First-principles data

Zn4Pd5Zr in No. 123 was studied in DFT-r2SCAN, where its ωp equals 5.27 eV, its rms Fermi velocity ⟨v_F²⟩^(1/2) equals 6.51 ×10⁵ m/s, its electrical resistivity times electron MFP equals 12.4 ×10⁻¹⁶ Ω m², its lowest free-carrier plasma energy equals 4.41 eV, its maximum plasma energy ħω_p equals 5.65 eV and its ρλ along the most favorable axis equals 10.2 ×10⁻¹⁶ Ω m². CuCaSrSe3 in No. 63 was studied in r²SCAN+rVV10, where its ωp equals 1.84 eV, its rms Fermi velocity ⟨v_F²⟩^(1/2) equals 2.21 ×10⁵ m/s, its electrical resistivity times electron MFP equals 33.8 ×10⁻¹⁶ Ω m², its lowest free-carrier plasma energy equals 1.18 eV, its maximum plasma energy ħω_p equals 2.46 eV and its ρλ along the most favorable axis equals 20.1 ×10⁻¹⁶ Ω m².